First-principles data

MgAu5Al in P4/mmm, neutral Au-on-Mg antisite, 28-atom cell, from the pure elements | HSE06 (remark: doubtful: it includes the strain energy of another functional's geometry) | defect formation energy 1.71 eV
Pd₆VSb in P4/mmm, neutral C at an interstitial site, 32-atom cell, chemical potentials of the pure elements | PET-OMat-S (machine-learned potential) | defect formation energy 2.21 eV
Al₃InSc₂N₆ in P-3m1, neutral N self-interstitial, 48-atom cell, chemical potentials of the pure elements | PET-OMat-S (machine-learned potential) | defect formation energy 3.25 eV
Pd₂CsF₅ in C2/c, neutral H at an interstitial site, 32-atom cell, chemical potentials of the pure elements | rev-vdW-DF2 (remark: doubtful: it includes the strain energy of another functional's geometry) | defect formation energy -0.35 eV
AlV₆Ge in Pm-3, neutral Ge antisite on the Al site, 32-atom cell, chemical potentials of the pure elements | r2SCAN | defect formation energy -0.80 eV
ZnO in R3m, neutral Zn vacancy (site 3 of 3), O-rich limit, 24-atom supercell | HSE06 (remark: doubtful: it includes the strain energy of another functional's geometry) | defect formation energy 3.75 eV
Zn₆CdSe₇ in R3m, neutral O at an interstitial site, 42-atom cell, chemical potentials of the pure elements | LDA (remark: doubtful: it includes the strain energy of another functional's geometry) | defect formation energy -0.25 eV
NiPt₄RuGe₄ in Amm2, neutral Pt vacancy (site 2 of 2), 30-atom cell, chemical potentials of the pure elements | PBEsol | defect formation energy 1.21 eV
La5Si2Sb in Fmmm, neutral Sb vacancy, 32-atom cell, from the pure elements | r2SCAN (remark: doubtful: the cells may differ in a second way, such as a distortion that only some of them made, so their differences needn't come from the stated change) | defect formation energy 4.19 eV
ZnBi2O6 in P-31m, neutral O vacancy, 27-atom cell, from the pure elements | HSE06 (remark: doubtful: it includes the strain energy of another functional's geometry) | defect formation energy 0.50 eV
HgAg₂I₄ in I-4, neutral Hg antisite on the Ag site (site 1 of 2), 35-atom cell, chemical potentials of the pure elements | r2SCAN | defect formation energy 0.93 eV
VHf₄C₅ in I4/mmm, neutral vanadium antisite on the Hf site (site 1 of 2), 50-atom cell, chemical potentials of the pure elements | PBEsol | defect formation energy 1.22 eV
ordered Sn₀.₁₂₅Ge₀.₈₇₅Se in Pm, neutral Se vacancy (site 5 of 8), 32-atom cell, chemical potentials of the pure elements | LDA | defect formation energy 1.97 eV
SnSi₆Ge₇ in Cm, neutral Si vacancy (site 4 of 6), 42-atom cell, chemical potentials of the pure elements | PBEsol (remark: doubtful) | defect formation energy 2.24 eV
VNbF₆ in Fm-3m, neutral vanadium vacancy, 32-atom cell, chemical potentials of the pure elements | r2SCAN (remark: not the ground state; doubtful: the run may have ended in a false, metastable or unconverged electronic or spin state) | defect formation energy 1.14 eV
RhSrKH₆ in F-43m, neutral H self-interstitial, 36-atom cell, chemical potentials of the pure elements | PBEsol | defect formation energy 1.34 eV